Calculated properties

BaFe2O4 (space group Cc) by r2SCAN+U → ρ 5.07 g/cm3, signed distance to the hull of all other phases (positive above) 146 meV per atom [experimental value: BaFe2O4 (hexagonal, P63/mmc): density 4.78 g/cm³ (298 K, X-ray)]
MgTi3N (space group #221) by r2SCAN meta-GGA → ρ 4.14 g/cm3, signed distance to the hull of all other phases (positive above) 97 meV per atom, cohesive energy 4.89 eV per atom, Fermi-level density of states 0.59 per eV per atom